DFT results

compound & case & theory & remark & strongest-binding-site segregation energy, relative to the most stable site in bulk Ir (negative if bound) [eV] \\
\hline
Mo impurity in a Σ5(001) twist boundary of FCC Ir & number of solute atoms per unit GB area = 1.35 nm⁻² & DFT-r2SCAN & this method missed its lab check & -0.19 \\